Task: estimate the r2SCAN+U+rVV10 result for RbTl2WCl8 (P2/m).
Answer: nearest neighbours (W–Cl) 2.29 Å, nearest neighbours (Tl–Cl) 2.88 Å and nearest neighbours (Rb–Cl) 3.34 Å

Task: estimate the r2SCAN+rVV10 result for YbOCl (R-3m).
Answer: formation energy -3.15 eV per atom
Measurements on YbOCl (R-3m) find a formation enthalpy of -229.9 kcal/mol (298.15 K).

Q: What does r²SCAN give for YPt2GeSi (P4/nmm)?
A: The field gradient Vzz (Y) is 1.24 ×10²¹ V/m², the field gradient's asymmetry (Y) is 0.00, the field gradient Vzz (Ge) is -1.24 ×10²¹ V/m², the field gradient's asymmetry (Ge) is 0.00, the quadrupole coupling size (Ge) is 5.90 MHz and the highest NQR line (Ge) is 0.983 MHz.

Q: What does r²SCAN give for La5Tc2O12 (C2/m)?
A: The energy above hull is 0.0 meV/atom, the cohesive energy is 6.57 eV/atom and the density is 6.23 g/cm³.

Q: What does r2SCAN+rVV10 give for monoclinic KLiSrCl4 (P21/m, No. 11)?
A: The electron density of states mass is 0.46 m_e, the effective density of conduction states at 300 K is 7.9e+18 per cm³, the distance to the next conduction band is 0.77 eV, the hole mass is 1.5 m_e, the hole density of states mass is 3.9 m_e and the effective density of valence states at 300 K is 1.9e+20 per cm³.

Task: estimate the r2SCAN+U shifted to the HSE06 gap result for monoclinic Mn(BF4)F (C2/c, No. 15).
Answer: refractive index at long wavelengths 1.38, electronic permittivity 1.90, refractive index at 589 nm 1.38, birefringence at long wavelengths 0.025, birefringence at 589 nm 0.026 and Abbe number 99

Q: What does r2SCAN+U give for hexagonal BaCo(CO3)F2 (P63, No. 173)?
A: The shear modulus is 31.6 GPa, the Young's modulus is 82.0 GPa, the Poisson ratio is 0.30, the density is 4.85 g/cm³, the hydrostatic bulk modulus is 63.7 GPa and the universal anisotropy index is 0.25.

Q: What does r²SCAN give for monoclinic Pd2ZnAl6 (C2/m, No. 12)?
A: The elastic constant (C11) is 196 GPa, the elastic constant (C12) is 94.3 GPa, the elastic constant (C13) is 79.6 GPa, the elastic constant (C22) is 182 GPa, the elastic constant (C23) is 91.6 GPa and the elastic constant (C33) is 181 GPa.